formula, system, method, remark, N 1s binding energy shift relative to defect-free bulk in the initial-state approximation (single atom 1.1 Å from the defect centre) [eV], "initial-state chemical shift of the N 1s binding energy with respect to the defect-free host, averaged over 2 atoms located 2.4 Å from the center of the defect [eV]", "initial-state chemical shift of the N 1s binding energy with respect to the defect-free host, averaged over 2 atoms located 2.6 Å from the center of the defect [eV]", N 1s binding energy shift relative to defect-free bulk in the initial-state approximation (single atom 3.2 Å from the defect centre) [eV], N 1s binding energy shift relative to defect-free bulk in the initial-state approximation (single atom 3.4 Å from the defect centre) [eV]
wurtzite gallium mononitride, "Si on the Ga site complexed with Zn on the Ga site (Si_{Ga}–Zn_{Ga}), in the q = 0 charge state", r2SCAN meta-GGA, such values missed their lab check, -0.10, 0.40, -0.51, 0.41, -0.50